rev-vdW-DF2 gives solid Ga(C5H15N2Si)3 (C5H15N2Si has SMILES CN(C)[N-][Si](C)(C)C) (molecular crystal, space group P-1, 4 formula units per primitive cell, hypothetical packing copied from the In analogue) a mean Ga–N bond distance of 1.894 Å, a shortest intermolecular H···H distance of 2.08 Å, a shortest intermolecular nitrogen–hydrogen contact distance of 2.71 Å and a shortest intermolecular carbon–hydrogen contact distance of 2.87 Å.